compound & case & method & remark & result \\
\hline
the reaction MoCp2Cl2* + H* → MoCpCl2* + CpH* on Mo(110) precovered with 11.4 H per nm² & 1.75 nm² cell & harmonic transition-state theory on rev-vdW-DF2 & this method missed its lab check on clean surfaces' barriers; an adsorbed state may be short-lived; only an estimate, as no saddle converged; may be too fast, as any rise to the separated fragments isn't counted & log10 of the forward rate coefficient in s⁻¹ per surface site at 200 °C, for unit coverages of the reactants 4.7; log10 of the forward rate coefficient in s⁻¹ per surface site at 300 °C, for unit coverages of the reactants 6.4; log10 of the forward rate coefficient in s⁻¹ per surface site at 400 °C, for unit coverages of the reactants 7.6 \\
amorphous In-Ga oxide (In:Ga = 1:2) & O atom (bonded to 1 In and 2 Ga; 3.27 Å from the defect) at interstitial H (charge -1; as H on metal; nearest metals Ga at 1.7 Å, In at 1.9 Å, Ga at 3.0 Å, Ga at 3.3 Å and In at 3.3 Å) & DFT (r2SCAN) & not checked against measurements; a learned potential made the glass; usually not the lowest form at this charge; without the cell's charged background, about 0.2 eV higher per unit of positive charge; with the core hole its sign may differ & O 1s binding energy shift in the initial-state approximation, relative to the O mean in the pristine film -0.40 eV; ΔE$_B$(O 1s, initial state) with respect to the same site in the defect-free cell -0.17 eV \\
F-covered amorphous SiO$_2$ (4.1 F atoms/nm²) & etch step (*O)3SiF + Cl(g) → (*O)2SiClF + *O• (Cl• breaking the Si-O back bond, from the Si side), four-coordinate silicon site, initial bond distances 1.56 Å to fluorine and 1.61, 1.62 and 1.63 Å to oxygen, 1.45 nm² cell & HSE06-D3(BJ)//r2SCAN+rVV10 with a CCSD(T) cluster correction & this method missed its lab check on barriers; one patch of a glass that a learned potential made; one site of one small amorphous model; semilocal DFT tends to lower or remove radicals' barriers; the surface is metastable, as it has a lower form; without the halogen atom's spin-orbit coupling & energy of the TS referenced to the separated reactants 1.41 eV \\
CH$_3$CHOH on Rh(111) in the presence of preadsorbed EtCp (1.9 ligands/nm²) & slab area 1.57 × 10⁻¹⁴ cm² per cell & rev-vdW-DF2 & this method missed its lab check on clean surfaces; the clean surface's cell may differ in width & adsorption energy difference from the bare surface (positive if weaker) 0.22 eV \\